Simulation summary

When Hf4AgAu3Cu16 (space group P-43m) is calculated with r2SCAN meta-GGA, the electronic DOS in a window of about ±0.4 eV centered on the Fermi energy is 0.408 states/eV per atom and the excess enthalpy over a mechanical mixture of F4̄3m HfAuCu₄ and F4̄3m HfAgCu₄ is -1.007 meV per atom.
When Au2 Pt1 Y1 (space group I4̄m2) is calculated with HSE12, the electronic DOS in a window of about ±0.4 eV centered on the Fermi energy is 0.240 states/eV per atom.
We ran r2SCAN+rVV10 on a (112̄0)-oriented Mg1 Ti5 surface (space group P6̄m2) (8.8 Å thick) and found that its workfunction is 3.4 eV.
We ran r2SCAN meta-GGA on a Co-for-Cu substitution (CoCu) in Cu2 Ir1 (space group P3̄m1) (substitution level 1/18) and found that its unit-cell edge length a is 2.645 Å, its unit-cell edge length c is 6.300 Å, its average nearest-neighbor distance at the 12-coordinate dopant site is 2.607 Å and its atomic volume change ΔΩ/Ω0 is 0.140 %.
When a (0001) film of Sc3Zr (about 8 Å thick, with Hf for the outermost Sc) is calculated with LDA+SOC, the workfunction is 4.4 eV.
When neutral antisite Mn on the Ir sublattice (MnIr) in Hf1 Ir2 Mn1 (space group Fm3̄m) (relative to the pure elements, supercell of 32 atoms) is calculated with r2SCAN meta-GGA, the defect formation energy is 1.6 eV.
When Ga2 Mg1 Te4 (space group I4̄2m) is calculated with OFR2, the electron band mass is 0.13 mₑ.
When the (100) surface of HfCoSi (space group I4/mmm) (7.4 Å film) is calculated with DFT (PBEsol), the E_surf is 2.7 J m-2.
When At2 Cs2 O1 Rb2 (space group I4/mmm) is calculated with PET-MAD-S 1.6 (machine-learned potential), the B0 is 9 GPa.
We ran PBEsol+U on the (100) surface of H2MnOCl2 (space group Pnma) (4.4 Å film) and found that its total magnetic moment per atom is 0.8 Bohr magnetons per atom.
We ran PBEsol+D3(BJ) on Be1 Hg1 S2 (space group I4̄2d) and found that its electron band mass is 0.21 mₑ.
We ran HSE03 on a (110)-oriented Co1 Ni1 Si1 surface (space group Pnma) (5.9 Å thick) and found that its calculated energy band gap is 0.0 eV.
When Ga substituting for Cd (next to 4 Se) in Cd3Se2Te (space group P31m) (1 in 18) is calculated with HSE06 hybrid DFT, the calculated largest energy gap near the Fermi level is 0.954 eV and the calculated energy separation between the highest filled and lowest empty states is 0.000 eV.
We ran r2SCAN meta-GGA on a (010)-oriented lithium metatitanate surface (space group C2/c) (8.6 Å thick) and found that its ⟨dNN⟩ is 1.896 Å, its slab thickness between the outermost nuclei is 7.638 Å and its shortest interatomic distance is 1.784 Å.
We ran DFT (PBEsol) on a Mo-for-Ir substitution (MoIr) in A15 Cr₃Ir (substitution level 1/8) and found that its electronic DOS in a window of about ±0.4 eV centered on the Fermi energy is 1.288 states/eV per atom.
When the (11-20) surface of MgCdZn2Te4 (space group P3m1) (11.0 Å film) is calculated with HSE06 hybrid DFT, the electron affinity χ is 3.3 eV.